wurtzite GaN (P63mc), interstitial B by r²SCAN => Q<sub>Bader</sub>(B), q = +3 2.20 e, Q<sub>Bader</sub>(B), q = +1 0.91 e, Q<sub>Bader</sub>(B), q = 0 0.55 e, Q<sub>Bader</sub>(B), q = -1 0.38 e